First-principles data

According to GGA-PBEsol, tetragonal BeCu2I4 [I-42m, tetragonal] (remark: without LO-TO splitting) has a highest zone-center phonon frequency of 434 cm-1.
At the SevenNet-l3i5 (machine-learned potential) level, orthorhombic RuNiAg5Al [Pmm2, orthorhombic] (remark: without LO-TO splitting) shows a highest zone-center phonon frequency of 258 cm-1.